First-principles data

Ir(001) on SiO2(001) (α-cristobalite structure) | r²SCAN+rVV10 | interfacial spacing d 1.57 Å
Zr (0001)/MgF₂ (110) (rutile type) | r²SCAN+rVV10 | interfacial spacing d 2.04 Å
Rh(001) on BeAl2O4(100) (olivine structure) | r²SCAN+rVV10 | interfacial spacing d 1.79 Å
Pb (111)/ZrO₂ (−111) (baddeleyite structure) | r²SCAN+rVV10 | interfacial spacing d 2.48 Å